First-principles data

aluminum [Fm-3m], pair of substitutional ruthenium (replacing aluminum) and interstitial oxygen atoms, 108-site supercell by r²SCAN (remark: not checked against measurements; may not be converged with the k-mesh; only an order of magnitude, with no vibrational entropy) => base-10 logarithm of the mass-action constant for pair formation at 100 °C (dilute solution, concentrations per host atom) 2.0, base-10 logarithm of the mass-action constant for pair formation at 400 °C (dilute solution, concentrations per host atom) 1.7
rhodium in place of an titanium atom in amorphous TiN, mean over sites by RPBE on r²SCAN geometries (remark: not checked against measurements; a learned potential made the glass; sites were chosen for an easy hop of the host's atom) => dopant–vacancy pair binding energy, adjacent Ti vacancy, positive if attractive -0.26 eV, energy barrier for hopping into an adjacent Ti vacancy 0.51 eV, excess activation energy of vacancy-mediated hopping over Ti's own (hop barrier difference less vacancy binding) -0.48 eV
corundum (alumina), Ir_{Al} center by DD-RSH-CAM (remark: this charge state isn't settled) => dNN(Ir–O) at q = +3 1.84 Å, off-centre displacement of the Ir atom at charge +3 0.08 Å, dNN(Ir–O) at q = +2 1.86 Å, off-centre displacement of the Ir atom at charge +2 0.08 Å, dNN(Ir–O) at q = +1 1.96 Å, off-centre displacement of the Ir atom at charge +1 0.07 Å
SiCH2CHCH2 adsorbed on the Co/Si-terminated CoSi2(110) surface by r²SCAN+rVV10//rev-vdW-DF2 (remark: the same calculation in rev-vdW-DF2 missed its lab check) => formation energy referenced to gas-phase CH4, SiH4 and H2 1.85 eV
gas-phase reaction In(OiPr)3 → In(OiPr)2 + OiPr by a collision-limit estimate on CCSD(T)//PBE0-D3(BJ) (remark: not checked against measurements) => log10 of the upper limit to the high-pressure-limit rate constant (s⁻¹) at 200 °C -14.3, log10 of the upper limit to the high-pressure-limit rate constant (s⁻¹) at 300 °C -8.1, log10 of the upper limit to the high-pressure-limit rate constant (s⁻¹) at 400 °C -3.8
the aqueous cleavage of the Si-F bond of Si(OSiH3)2(OH)-F (a cluster model of fluorinated SiO2) by acid hydrolysis with H3O⁺, 3 further explicit waters, etchant at 1 mol/L, associative path by ωB97M-V/C-PCM//B3LYP-D4 (remark: this method missed its lab check; the change with temperature is unreliable; probably too high, as the hydronium must stay beside the bond) => log10 of the pseudo-first-order Eyring rate constant per bond in s⁻¹ at 80 °C and 1 mol/L etchant -2.7, log10 of the pseudo-first-order Eyring rate constant per bond in s⁻¹ at 160 °C and 1 mol/L etchant -1.6
monoclinic ZrO2 [P21/c], Co on Zr's site, net spin 4 μB at charge -1 and 3 μB at charge -2 by r²SCAN + one-dimensional multiphonon theory with HSE06 coupling (remark: the host also self-traps holes; from an extrapolated curve; other routes probably dominate; depends on where the coupling is taken; such values missed their lab check badly, and real capture can be far faster) => direct nonradiative multiphonon hole capture cross section at T = 300 K, initial charge state -2 3.4e-16 cm²
2-atom ruthenium nucleus on the surface of monolayer MoSe2, lowest heaped or upright form by r²SCAN+rVV10 => minimum Ru-Ru interatomic distance in the cluster 2.28 Å, shortest distance to a surface Se atom 2.40 Å, net atomic charge summed over the cluster, Bader method 0.26 e, cluster net spin magnetic moment from Hirshfeld analysis 4.9 μ_B, cluster adhesion energy referenced to the unrelaxed gas-phase cluster in its supported shape (positive means bound) 2.16 eV
Ta replacing one Si atom at a depth of 3.5 Å in Ni-terminated δ-Ni2Si(100), axes b < a < c by RPBE on rescaled rev-vdW-DF2 geometries (remark: the same calculation in rev-vdW-DF2 missed its lab check on pure metals; the clean slab may be magnetic; metastable, as a structure with a displaced host atom lies lower) => formation energy of substitutional Ta on the Si site (referenced to the elemental solids) 1.59 eV
amorphous gallium-zinc oxide (1:2 Ga:Zn), Zn atom (bonded to 4 O; 3.41 Å from the defect) at an O vacancy (charge +2; the missing O was bonded to 2 Ga and 2 Zn; nearest metals Ga at 2.1 Å, Zn at 2.4 Å, Zn at 2.8 Å, Ga at 3.0 Å and Zn at 3.4 Å) by LAK on r²SCAN geometries (remark: such values missed their lab check; a learned potential made the glass; includes a lasting rearrangement of the glass) => ⁶⁷Zn quadrupole coupling C_Q (eQV_zz/h) 25.1 MHz
beta-silicon nitride, B_{Si}–P_{Si} pair, in its lowest form at each charge by HSE (remark: the supercell may bias an open shell's anisotropy; it may have changed its form; not checked against measurements) => strain-induced shift in formation energy under +2% in-plane biaxial strain on (001), q = +1, EF = E_VBM 212 meV
wurtzite GaN with Zn on 25% of the cation sites and Mo on 8.33% of the cation sites, stress-free, one quasi-random Ga32Zn12Mo4N48 cell by HSE (remark: not checked against measurements) => c-axis longitudinal speed of sound under open-circuit conditions 7.28 km/s
indium gallium zinc oxide [R3m], Nb_{In} center by r²SCAN with HSE06 band edges + a polaron self-interaction correction => ZPL energy for hole capture by the +1 charge state 2.54 eV, Franck–Condon shift for hole capture at charge +1 0.79 eV, mean phonon energy of the q → q + 1 hole-capture transition with q = +1 69 meV, lower-bound Huang-Rhys factor for capture of a hole by the defect with charge +1 11.5, classical energy barrier for hole capture by multiphonon emission at charge +1 0.97 eV, photoluminescence linewidth at 300 K for recombination of a valence-band hole with the defect in charge state +1 0.59 eV
amorphous oxide with a metal composition of In:Ga:Zn = 4:2:3, O atom (neighbours Zn at 1.91 Å (which has 4 O), Zn at 1.94 Å (4 O), In at 2.01 Å (5 O); 3.25 Å from the defect) at an O vacancy (charge +2; the missing O was bonded to 1 In, 1 Ga and 1 Zn; nearest metals Zn at 2.2 Å, In at 2.2 Å, Ga at 2.3 Å, Zn at 3.3 Å and In at 3.4 Å) by HSE06 on r²SCAN geometries (remark: such values missed their lab check; a learned potential made the glass) => ¹⁷O NMR quadrupolar coupling parameter C_Q -4.27 MHz, quadrupolar asymmetry parameter ηQ 0.79
Al3Hf [I4/mmm], Al on Hf's site, D022 structure by r²SCAN => relaxation volume in a 108-site supercell -2.4 Å^3, Bader charge of the Al antisite atom 0.13 e
electron-impact cracking of AlH3(OH2) gas to AlH3⁺ + H2O + 2e⁻ by PBE0-D3(BJ)//ωB97X-D3(BJ) (remark: not checked against measurements) => thermochemical threshold Eth(0 K) 10.98 eV
the reaction COH* → CO* + H* on Al-terminated Al3Ta(110) by optB88-vdW//rev-vdW-DF2 (remark: the same calculation in rev-vdW-DF2 missed its lab check) => barrier height from the adsorbed reactant to the transition state 0.81 eV
gas-phase reaction Zr(SiH3)(OMe)3 → Zr(SiH3)(OMe)2 + OMe by r²SCAN-D4//PBE0-D3(BJ) (remark: not checked against measurements) => DH_298 (bond dissociation enthalpy) 476.2 kJ/mol
gas-phase reaction SbMe2(SiMe3) → SbMe2 + SiMe3 by a collision-limit estimate on r²SCAN-D4//PBE0-D3(BJ) (remark: not checked against measurements) => log10 of the upper limit to the high-pressure-limit rate constant (s⁻¹) at 200 °C -7.1, log10 of the upper limit to the high-pressure-limit rate constant (s⁻¹) at 300 °C -2.6, log10 of the upper limit to the high-pressure-limit rate constant (s⁻¹) at 400 °C 0.5
Mo(110) with one threefold-site O atom per two top-layer Mo atoms (2×1 periodicity), surface Mo atom (bonded to O and 10 Mo, and to 2 C of the adsorbate; 0.9 Å below the adsorbate-free surface's top heavy atom) beside intact adsorbed CoCp(CO)2, coverage 0.89 per nm² by r²SCAN+rVV10 => bond distance R(Mo–O) 2.12 Å, smallest bond length d(Mo–Mo) 2.63 Å, largest bonded Mo–Mo distance 3.36 Å, minimum Mo–C bond distance to the adsorbed species 2.17 Å, max. Mo-C bond length (substrate-adsorbate) 2.23 Å
MoSi2 [I4/mmm] by PBEsol on rescaled r²SCAN geometries (remark: not checked against measurements) => area-normalized bulk ballistic conductance G_bal/A along [1-1-1] at 300 K 0.156 ×10¹⁵ S/m²
SiMe3(NMe2) adsorbed on AlN(0001), with NH2 on three in four of the top Al atoms and NH3 on the rest, coverage 1.00 per nm², intact by r²SCAN+rVV10 (remark: the slab has an unscreened polarization field) => substrate deformation energy E_def,sub 0.05 eV, deformation energy of the adsorbate 0.03 eV, adsorbate-surface interaction energy relative to the deformed fragments -0.69 eV, ΔEc,nl on adsorption (nonlocal dispersion term) -0.41 eV
pristine α-quartz SiO2(0001) reconstructed to close the surface with siloxane bridges, reaction H2O → OH* + H* (dissociative adsorption), 1.44 nm² cell by rev-vdW-DF2//r²SCAN+rVV10 (remark: r2SCAN+rVV10 missed its lab check on barriers; may be largely strain; the products lie above the transition state; the saddle covers only part of the step) => Ea (from the adsorbed state) 1.52 eV, saddle-point energy relative to the reactant asymptote 1.34 eV
gas-phase dissociative ionization e⁻ + TeH(OMe) → Te(OMe) + H⁺ + 2 e⁻ by CCSD(T)//ωB97X-D3(BJ) (remark: not checked against measurements) => thermochemical threshold Eth(0 K) 16.23 eV
bare Si(100), with buckled dimers (p(2×2)), C atom (in C2H6N; bonded to 3 H and N; one of 2 alike) of reacted SiH(NMe2)3 (split into C4H13N2Si (on Si) and C2H6N (on Si)), coverage 0.85 per nm² by HSE06 ΔSCF on r²SCAN+rVV10 geometries (remark: its lab check passed, but had no case like this; other products may be lower) => C 1s XPS peak position on a binding-energy scale zeroed at the adsorbate-free surface's vacuum level and calibrated with one measured line 290.68 eV
a free-standing (010) film of 6 cation layers cut from monoclinic (P21/c) HfO2, with 1 × (3 O replaced by 2 N) on each face per 26 Å² cell by r²SCAN+rVV10 (remark: not checked against measurements) => cation layer 1–2 spacing change vs. bulk (layer 1 at surface, avg. of both sides) -5.7 %, cation layer 2–3 spacing change vs. bulk (layer 1 at surface, avg. of both sides) 0.5 %, cation layer 3–4 spacing change vs. bulk (layer 1 at surface, avg. of both sides) 0.0 %
perovskite cell of 8 SrHfO3 units with co-substitution of 1 Hf by Al and 1 O by F, lowest arrangement found, stress-free, space group P1, pseudocubic axes a ≤ b ≤ c by DFT-LDA (remark: the same calculation in r2SCAN+rVV10 missed its lab check) => soft TO mode frequency for E ∥ a 183 cm⁻¹, soft phonon frequency for polarization along b 232 cm⁻¹, soft-mode frequency along the c axis 92 cm⁻¹, Δε_soft/ε_ion along a 0.09, soft-mode share of the b-axis lattice permittivity 0.07, soft-mode share of the c-axis lattice permittivity 0.12
gas-phase reaction MgCl(NEtMe) → MgCl + NEtMe by a collision-limit estimate on CCSD(T)//PBE0-D3(BJ) (remark: not checked against measurements) => log10 of the upper limit to the high-pressure-limit rate constant (s⁻¹) at 200 °C -14.0, log10 of the upper limit to the high-pressure-limit rate constant (s⁻¹) at 300 °C -8.4, log10 of the upper limit to the high-pressure-limit rate constant (s⁻¹) at 400 °C -4.4
Si in place of Hf at the 180° domain wall on (100) in polar orthorhombic (Pca21) Hf0.5Zr0.5O2, with the tetragonal pattern reversed and the polar layers in register, cations ordered in planes that alternate along c, charge 0, defect at (0, 0, 0) of the non-polar parent's cell, one defect per 51 Å² of wall by LDA on r²SCAN+rVV10 geometries (remark: not checked against measurements; the defect partly reverses its neighbours) => absolute difference in defect energy between the two domains 0.014 eV
gas-phase ion-pair formation e⁻ + CF3C≡CH → CF3⁺ + C2H⁻ + e⁻, parent molecule: 3,3,3-trifluoropropyne by B2GP-PLYP-D3(BJ)//ωB97X-D3(BJ) (remark: not checked against measurements) => thermochemical threshold Eth(0 K) 11.43 eV
Sr-doped m-ZrO2 (P21/c), 6.25 cat% Sr, with 3.12% compensating O vacancies, stress-free, one quasi-random Zr30Sr2O62 cell by HSE => mean static relative permittivity at constant strain 20.2, smallest principal static relative permittivity, strain-clamped 17.5, intermediate principal clamped static permittivity ε^S 20.5, maximum principal static dielectric constant, strain-clamped 22.6
Li7Ge2 [Cmmm], r2SCAN structure, axes c < a < b by PBEsol + Boltzmann transport with a constant mean free path (remark: the same calculation in r2SCAN missed its lab check; so anisotropic that a polycrystal's value can lie far from the mean) => apparent carrier concentration from the magnitude of the mean Hall coefficient at 295 K 1.36 ×10²² cm⁻³, Hall mobility per nanometre of carrier mean free path (T = 295 K) 0.968 cm² V⁻¹ s⁻¹